Simulation summary

Formula & Space group & Case & Theory & Remark & Result \\
\hline
pseudomorphic Ru film on V(110) & - & - & RPBE & the same calculation in r2SCAN+rVV10 missed its lab check on wetting & energy per atom to add monolayer 1 from the unstrained bulk metal (negative if it wets) -0.34 eV; energy per atom to add monolayer 2 from the unstrained bulk metal 0.57 eV; energy per atom to add monolayer 3 from the unstrained bulk metal 0.26 eV; change in surface energy from the first monolayer, against the bulk metal -0.83 J/m²; binding energy per atom of the first monolayer against free atoms (positive if bound) 6.31 eV; energy per atom to bury the first monolayer under the substrate's top layer 0.19 eV \\
HfO2 & Pca21 & C on Hf's site, with the pure elements as reservoirs & HSE06 hybrid DFT & a hybrid suits this metal reservoir poorly; not checked against measurements & formation energy with Fermi level at valence band top (charge -2) 17.72 eV; formation energy with Fermi level at valence band top (charge -3) 22.81 eV; formation energy with Fermi level at valence band top (charge -4) 27.96 eV \\